Calculated properties

r2SCAN+rVV10 gives WONH (P3m1, trigonal) a density of 9.42 g/cm³, an energy above competing phases of -55 meV/atom and a cohesive energy of 5.82 eV/atom.

r2SCAN+rVV10 gives SnBa2P2Te (Pnma, orthorhombic) a density of 4.84 g/cm³, an energy above competing phases of 154 meV/atom and a cohesive energy of 3.99 eV/atom.